| crystal | symmetry | theory | Cl vacancy migration barrier along the lowest-energy path (HSE06) [eV] |
|---|---|---|---|
| Cs4CaCl6 | R-3c | a search for hops corrected in HSE06 (with a learned potential, which alone relaxed some or all structures) | 0.37 |
| rubidium lithium thallium chloride Rb₂LiTlCl₆ | Fm3̄m | a search for hops corrected in HSE06 (with a learned potential, which alone relaxed some or all structures) | 0.409 |